Calculations on tetragonal Al3Zn4MgY2 (space group P-4m2, No. 115) with r2SCAN yield a mean Bader basin volume (Y) of 17.3 Å³, a mean Bader basin volume (Mg) of 6.5 Å³, a mean Bader basin volume (Zn) of 25.4 Å³ and a mean Bader basin volume (Al) of 15.5 Å³.
Calculations on perovskite ZrLaO2N with r2SCAN yield a mean electron effective mass of 0.62 electron masses.
Calculations on monoclinic Zn3AgCa3 (space group C2/m, No. 12) with r2SCAN yield a resistivity times mean free path along worst axis of 29.4 ×10⁻¹⁶ Ω m².
With r2SCAN+U, we obtain for orthorhombic Mn2BO3F (space group Pnma, No. 62) a bulk over shear modulus of 2.89, a longitudinal sound speed of 6.55 km/s, a transverse sound speed of 3.19 km/s, a mean sound speed of 3.58 km/s, a Debye temperature of 479 K and a minimum lattice thermal conductivity of 1.5 W/(m K).
Calculations on orthorhombic Pt2Sr2Ge (space group Fdd2, No. 43) with r2SCAN yield a bulk modulus of 70 GPa.
Calculations on orthorhombic GaInRh (space group Pnma, No. 62) with r2SCAN yield a unscreened plasma energy of free electrons of 4.85 eV, a least unscreened plasma energy over polarisations of 3.99 eV, a lowest plasmon of 14.69 eV, a sunlight absorbed by an opaque piece of 46 %, a daylight through a 10 nm film of 25 % and a width of hyperbolic range of 0.00 eV.
With r2SCAN+rVV10, we obtain for rhombohedral Cs2B12Br12 (space group R-3, No. 148) a distance to the next valence band of 0.00 eV.
With r2SCAN+rVV10, we obtain for triclinic C11H14N4O7 (space group P-1, No. 2) an electron mass (at 9° from a) of 7.2 m_e and an electron mass (at 19° from the normal to the ac plane) of 26 m_e.
With r2SCAN, we obtain for Fe6RhIr (space group P4/mmm) (remark: metallic, and in good metals electrons carry most of the heat) a bulk over shear modulus of 2.33, a longitudinal sound speed of 5.68 km/s, a transverse sound speed of 2.97 km/s, a mean sound speed of 3.32 km/s, a Debye temperature of 425 K and a minimum lattice thermal conductivity of 1.2 W/(m K).
Calculations on monoclinic Ag2MgC2O6 (space group C2/m, No. 12) with r2SCAN yield a mean Bader basin volume (Ag) of 17.5 Å³, a mean Bader basin volume (Mg) of 4.6 Å³, a mean Bader basin volume (C) of 2.9 Å³ and a mean Bader basin volume (O) of 12.7 Å³.
With r2SCAN, we obtain for tetragonal Zn2Ag9Sr (space group I4_1/amd, No. 141) a reflectance (450 nm) of 84 %, a reflectance (550 nm) of 88 %, a reflectance (633 nm) of 89 % and a reflectance (650 nm) of 89 %.
Calculations on monoclinic PtCaGe (space group P2_1/c, No. 14) with r2SCAN yield a states at Fermi level with spin-orbit coupling of 0.20 per eV per atom.
Calculations on Tl2NbBr2Cl4 (space group C2/m) with r2SCAN+rVV10 yield a net magnetic moment of 0.00 μB per atom.
With r2SCAN+rVV10, we obtain for monoclinic UCa2Rb3Se6 (space group C2/m, No. 12) a net magnetic moment of 0.00 μB per atom.
Calculations on Y3AsP2 (space group I4/mmm) with r2SCAN yield a band centre from the Fermi level (filled shells, P 3p) of -2.23 eV.
Calculations on monoclinic PuAuCd2O6 (space group C2/m, No. 12) with r2SCAN+U yield a nearest neighbours (Pu–O) of 1.89 Å, a nearest neighbours (Au–O) of 1.99 Å and a nearest neighbours (Cd–O) of 2.19 Å.
Calculations on orthorhombic Na5CuO4H2 (space group Pnma, No. 62) with r2SCAN shifted to the HSE06 gap yield a refractive index at long wavelengths of 1.63, an electronic permittivity of 2.66, a refractive index at 589 nm of 1.67, a birefringence at long wavelengths of 0.006, a birefringence at 589 nm of 0.015 and a Abbe number of 21.
With r2SCAN+rVV10 shifted to the HSE06 gap, we obtain for triclinic HoPSe2S2 (space group P-1, No. 2) (remark: 4f levels left out) a computed onset above band gap of 0.36 eV, an onset of direct absorption at 10 per μm of 3.66 eV, a direct absorption at 589 nm of 0.00 per μm and an efficiency of an ideal solar cell 0.5 μm thick by direct absorption of 5.2 %.
With r2SCAN, we obtain for Y2Co3Ru (space group R-3m) an interband ε2 (0.5 eV) of 48, an interband ε2 (0.75 eV) of 47, an interband ε2 (1 eV) of 42, an interband ε2 (1.25 eV) of 34, an interband ε2 (1.5 eV) of 35 and an interband ε2 (2 eV) of 24.
With r2SCAN, we obtain for monoclinic Ta2Hf2C3 (space group C2/m, No. 12) a mean Bader basin volume (Hf) of 13.8 Å³, a mean Bader basin volume (Ta) of 13.6 Å³ and a mean Bader basin volume (C) of 12.5 Å³.
With r2SCAN+rVV10, we obtain for triclinic C15H11Cl2N3O2S (space group P-1, No. 2) a field gradient Vzz (S) of 21.0 ×10²¹ V/m², a field gradient's asymmetry (S) of 0.68, a quadrupole coupling size (S) of 35.2 MHz and a highest NQR line (S) of 18.9 MHz.
Calculations on orthorhombic bismuth sulfochloride (BiSCl) (space group Pnma, No. 62) with r2SCAN+rVV10 yield a mean Bader basin volume (Bi) of 22.1 Å³, a mean Bader basin volume (S) of 28.0 Å³ and a mean Bader basin volume (Cl) of 30.0 Å³.
Calculations on orthorhombic Ti4Hf3As4 (space group Immm, No. 71) with r2SCAN yield a permittivity at 633 nm (ε1) of 3.9 and a permittivity at 633 nm (ε2) of 20.
Calculations on CaCu4Al8 (space group I4/mmm) with r2SCAN yield a states at the Fermi level per eV per atom of its element (Ca 3d) of 0.25, a states at the Fermi level per eV per atom of its element (Cu 3d) of 0.057 and a states at the Fermi level per eV per atom of its element (Al 3p) of 0.16.
With r2SCAN+rVV10, we obtain for monoclinic Al2MgTe2Se2 (space group C2, No. 5) a bulk over shear modulus of 1.90, a longitudinal sound speed of 3.90 km/s, a transverse sound speed of 2.17 km/s, a mean sound speed of 2.42 km/s, a Debye temperature of 235 K and a minimum lattice thermal conductivity of 0.49 W/(m K).
With HSE06, we obtain for monoclinic Mn5HgCl12 (space group C2/m, No. 12) a computed band gap of 3.72 eV.
Calculations on orthorhombic YbSmSe3 (space group Cmcm, No. 63) with r2SCAN+rVV10 yield a bulk over shear modulus of 2.57, a longitudinal sound speed of 3.75 km/s, a transverse sound speed of 1.89 km/s, a mean sound speed of 2.12 km/s, a Debye temperature of 214 K and a minimum lattice thermal conductivity of 0.48 W/(m K).
With r2SCAN+rVV10, we obtain for orthorhombic TiGaSe3 (space group Pnma, No. 62) a volume of 24.3 Å³ per atom.
With r2SCAN+rVV10, we obtain for cubic AmLiFr2Br6 (space group Fm-3m, No. 225) a field gradient Vzz (Fr) of -0.63 ×10²¹ V/m², a field gradient's asymmetry (Fr) of 0.00, a field gradient Vzz (Li) of 0.00 ×10²¹ V/m², a field gradient Vzz (Br) of 9.52 ×10²¹ V/m², a field gradient's asymmetry (Br) of 0.15 and a quadrupole coupling size (Br) of 71.1 MHz.
Calculations on rhombohedral Cu2IrSr (space group R-3m, No. 166) with r2SCAN yield a unscreened plasma energy of free electrons of 4.00 eV, a least unscreened plasma energy over polarisations of 2.66 eV, a lowest plasmon of 6.95 eV, a sunlight absorbed by an opaque piece of 48 %, a daylight through a 10 nm film of 27 % and a width of hyperbolic range of 0.00 eV.
With r2SCAN, we obtain for cubic Yb4As3 a reflectance (450 nm) of 39 %, a reflectance (550 nm) of 26 %, a reflectance (633 nm) of 31 % and a reflectance (650 nm) of 33 %.
With r2SCAN+rVV10 shifted to the HSE06 gap, we obtain for monoclinic GdSrLiSe3 (space group C2/m, No. 12) a computed onset above band gap of 0.53 eV, an onset of direct absorption at 10 per μm of 3.21 eV, a direct absorption at 589 nm of 0.00 per μm and an efficiency of an ideal solar cell 0.5 μm thick by direct absorption of 8.3 %.